Computed values

HSE06 predicts that InAl$_4$N$_2$Sb$_3$ (R3m) has an atomic volume of 21.9 Å³ per atom.
r²SCAN gives Zr$_2$Pt (Immm) an atomic volume of 19.9 Å³ per atom.
LDA predicts that Ti$_3$NbAl$_2$ (P-3m1) has an atomic volume of 15.7 Å³ per atom.
r²SCAN gives Ag$_4$Co (I4/m) an atomic volume of 16.3 Å³ per atom.